| Formula | Case | Theory | Remark | Principal ¹⁷O hyperfine value (smallest in size) [MHz] | Principal ¹⁷O hyperfine value (middle in size) [MHz] | Principal ¹⁷O hyperfine value (largest in size) [MHz] | Core-polarization part of the isotropic ¹⁷O hyperfine coupling [MHz] |
|---|---|---|---|---|---|---|---|
| α-quartz silicon dioxide | B substituting for Si, charge +1, spin 1, about C2 symmetry, nucleus: O with 2 Si at 1.60 to 1.62 Å, 3.49 Å from the atom with the most spin, mean of 2 alike | HSE06 | a lower, rearranged state exists; HSE06, which gave the structure, may spread the hole too far | -0.30 | -0.42 | -6.63 | 1.63 |